compound & space group & system & method & remark & result \\
\hline
Zr$_7$Pt$_3$ & P6$_3$mc & - & r2SCAN & - & bulk modulus 114 GPa \\
ordered Mg$_{0.2}$Hg$_{0.4}$Cd$_{0.4}$Te & I-4m2 & Br$_{i}$ center & r2SCAN+rVV10 & may include the filling of a band, with the framework broken & binding energy of one added Br atom -0.69 eV \\
ordered Hf$_{0.5}$Zr$_{0.5}$O$_2$ & P2$_1$ & (10-2) slab & r2SCAN+rVV10 & - & surface energy 1.77 J/m2 \\
Zr4Rh2O & Fd-3m & - & r2SCAN & - & net moment 0.00 μB/atom \\
hexagonal MnNiGa & P63/mmc & - & r2SCAN & - & net moment 1.33 μB/atom \\
KLi$_2$PTe$_4$ & I-42m & - & r2SCAN+rVV10 & - & volume 30.8 Å³/atom \\
CsPrZnTe$_3$ & Cmcm & - & r2SCAN+rVV10 & - & energy of formation -1.31 eV/atom \\
SrBi4Te7 & P-3m1 & - & HSE06+D3 & - & calculated band gap 0.76 eV \\